HgCd2Se3 (space group P3m1, #156), neutral cadmium on the mercury site, 24-atom host supercell by hybrid DFT (HSE06) => calculated widest gap near the Fermi level 1.030 eV, calculated gap between filled and empty levels 1.030 eV
GeSi2N4 (space group Imma), In substituting for Ge, 1 in 4 by LAK (remark: doubtful: the moment doesn't fit the electron count, so bands are partly filled on this k-mesh) => calculated widest gap near the Fermi level 2.193 eV, calculated gap between filled and empty levels 0.000 eV